Calculated properties

| Formula | Space group | Case | Theory | Remark | Result |
|---|---|---|---|---|---|
| NiRu2 | P-3m1 | - | DFT-LDA | - | N(E) within ~0.4 eV of EF 1.294 states/eV per atom |
| TaW2Mo2N5 | P-6m2 | neutral Mo vacancy, 40-atom cell | GGA-PBE | - | N(E) within ~0.4 eV of EF 0.444 states/eV per atom |
| NbTaN2 | Pmm2 | carbon-on-nitrogen substitution (C_N) (next to 4 Nb and 2 Ta), doped with 12.5% carbon | DFT-LDA | doubtful | N(E) within ~0.4 eV of EF 0.234 states/eV per atom |
| MoTiSi | Ima2 | tantalum-on-molybdenum substitution (Ta_Mo), doped with 12.5% tantalum | PBE+rVV10L | - | N(E) within ~0.4 eV of EF 0.753 states/eV per atom |
| Ni3Co4Fe7 | P4/mmm | zinc-on-iron substitution (Zn_Fe) (site 3 of 4), doped with 14.3% zinc | optB88-vdW | - | N(E) within ~0.4 eV of EF 0.997 states/eV per atom; spin polarization near EF -63.96 %; total spin moment per cell 24.27 μB; largest single-site spin moment (m_max) 2.704 μB |
| CoNi2S4 | Fddd | Al substituting for Co, 1 in 4 | GGA-PBEsol | - | N(E) within ~0.4 eV of EF 0.549 states/eV per atom |
| Co3Ir | P-6m2 | neutral vacant cobalt site (Va_Co) (next to 12 Co), 36-atom supercell | GGA-PBEsol | - | N(E) within ~0.4 eV of EF 1.202 states/eV per atom; spin polarization near EF -18.89 %; total spin moment per cell 44.62 μB; largest single-site spin moment (m_max) 1.764 μB |
| MoTiS4 | P-6m2 | - | DFT-LDA | doubtful | N(E) within ~0.4 eV of EF 0.230 states/eV per atom |